Q: What does r²SCAN+rVV10 give for Hf0.5Zr0.5O2:(La,Ta) in the polar Pca2₁ phase, on 6.25% and 6.25% of cation sites respectively (zero pressure, one Hf14Zr14La2Ta2O64 SQS) (remark: not checked against measurements)?
A: The a lattice parameter is 5.272 Å, the b-axis lattice constant is 5.079 Å and the c-axis length is 5.097 Å.